{"formula": "bcc W Σ5 (310)[001] symmetrical tilt grain boundary containing Cl", "case": "taking the place of tungsten atoms, 1.26 solute atoms per square nanometre", "xc": "r2SCAN + Landauer transport", "remark": "this method missed its lab check on pure metals' clean boundaries; may not be converged", "ΔRA relative to the clean boundary [fΩ m²]": 0.24, "Sharvin-corrected specific resistance [fΩ m²]": 1.37, "mean reflection coefficient for electrons [%]": 54.5, "Landauer G/A [×10¹⁵ S/m²]": 0.3962}